DFT results

Task: estimate the r2SCAN+rVV10 result for B₂O₂S [P2₁/m].
Answer: theoretical least direct gap 3.85 eV

Task: estimate the DFT-r2SCAN result for Ge₂MoO₇ [C2].
Answer: formation energy -1.8 eV/atom

Q: What does DFT-r2SCAN give for a (1 0 0)-oriented surface of CoNiGe [Pnma]?
A: The surface energy is 1.5 J/m2.

Task: estimate the HSE06 fit to orders result for Cu₆ThO₈ [Fm3̄m] (transition: Néel).
Answer: Curie-Weiss temperature by the fit to orders in HSE06 -196 K

Q: What does r2SCAN+rVV10 give for Te₂SO₃ [P2₁]?
A: The volume is 19 Å³/atom.

Q: What does r2SCAN+rVV10 give for Zr(CO3)2 [P21/c]?
A: The theoretical band gap is 3.7 eV.

Q: What does DD-RSH-CAM with spin-orbit coupling give for ilmenite magnesium metastannate?
A: The theoretical excess of the least direct gap over the band gap by DD-RSH-CAM is 0.23 eV.

Q: What does DFT-r2SCAN give for TiTaFe₄Sn₂ [P4/mmm]?
A: The shear modulus is 88 GPa and the Young's modulus is 220 GPa.